Calculated properties

CaHPZn (R-3m)
functional: AM05
hole mass (harmonic mean over directions): 0.254 m_e

BaCa2SrTe8 (P422)
functional: r2SCAN meta-GGA
hole mass (harmonic mean over directions): 0.348 m_e

Br4CdNa2 (Cmmm)
functional: mTASK
remark: doubtful
hole mass (harmonic mean over directions): 3.204 m_e

tungsten sulfide tetrachloride (WSCl4) (P-1)
functional: DFT-LDA
remark: doubtful
hole mass (harmonic mean over directions): 2.352 m_e

Sr3CaO12 (C2), +1.8% shear strain between [010] and [001]
functional: r2SCAN meta-GGA
hole mass (harmonic mean over directions): 2.221 m_e
energy relative to the unstrained cell: 0.259 meV/atom
shear stress: 0.324 GPa

H12O9TeZn (R3)
functional: PBEsol+D3
remark: doubtful
hole mass (harmonic mean over directions): 2.795 m_e

Cs6F2O8STe (F-43m), +3% biaxial strain in (111), no Poisson relaxation
functional: HSE06 hybrid DFT
remark: doubtful
hole mass (harmonic mean over directions): 5.255 m_e

BePbSe3Zn (P3m1)
functional: r2SCAN meta-GGA
hole mass (harmonic mean over directions): 0.435 m_e

WTe2 (P-6m2)
functional: r2SCAN meta-GGA
remark: doubtful
hole mass (harmonic mean over directions): 0.585 m_e

ClHLi2 (R-3m)
functional: vdW-DF-cx
remark: doubtful
hole mass (harmonic mean over directions): 0.836 m_e

C5H12Cl2N4OZn (P-1), at 3 GPa
functional: r2SCAN+D3(BJ)
remark: doubtful: two programs disagree under rVV10
hole mass (harmonic mean over directions): 4.619 m_e

AsHSr (R3m), -0.75% biaxial strain parallel to (0001)
functional: r2SCAN-L
hole mass (harmonic mean over directions): 0.304 m_e
median energy of the optical transitions: 4.345 eV
energy relative to the unstrained cell: 0.710 meV/atom
mean in-plane stress, positive in tension: -0.578 GPa

NaMgSbCl6 (P312)
functional: HLE17
remark: doubtful
hole mass (harmonic mean over directions): 3.695 m_e

AuO6Sb3 (P2/m)
functional: r2SCAN meta-GGA
hole mass (harmonic mean over directions): 1.534 m_e

S5Se3Sn2Ti2 (P3m1)
functional: r2SCAN+D3(BJ)
hole mass (harmonic mean over directions): 0.195 m_e

C10H10Cl2ZnN6O2 (P-1), lattice parameters set to C10H10Cl2HgN6O2 values
functional: DFT-LDA
hole mass (harmonic mean over directions): 3.823 m_e

Ag2CdSeSiTe3 (P1), P1 site ordering, fraction of unlike pairs = 42%
functional: r2SCAN meta-GGA
hole mass (harmonic mean over directions): 0.275 m_e
energy relative to the Cm order with 50% unlike pairs: 2.529 meV/atom

PbSe4Zn2 (I-4)
functional: mBJ
hole mass (harmonic mean over directions): 0.310 m_e

Al5As4Ga3Sb4 (Cm)
functional: r2SCAN meta-GGA
hole mass (harmonic mean over directions): 0.213 m_e
shear modulus (Hill average): 34.70 GPa
Young's modulus (Hill average): 86.73 GPa
Poisson's ratio (Hill average): 0.250
Vickers hardness (empirical estimate): 5.240 GPa

C6H13ClN2 (Cmc21)
functional: rVV10
remark: doubtful
hole mass (harmonic mean over directions): 6.447 m_e

carbon disulphide (CS2) (Cmce)
functional: MS1
hole mass (harmonic mean over directions): 1.732 m_e

tetrafluorosilane (SiF4) (C2/c), lattice parameters set to GeF4 values
functional: r2SCAN+D3(BJ)
remark: doubtful
hole mass (harmonic mean over directions): 6.965 m_e

Bi5O12V2 (C2/m), magnetic ordering: ferromagnetic
functional: r2SCAN meta-GGA
hole mass (harmonic mean over directions): 1.360 m_e
largest spin moment on one atom: 0.541 μB

AlLuS4Zn (I-4)
functional: DFT-LDA
remark: doubtful
hole mass (harmonic mean over directions): 0.918 m_e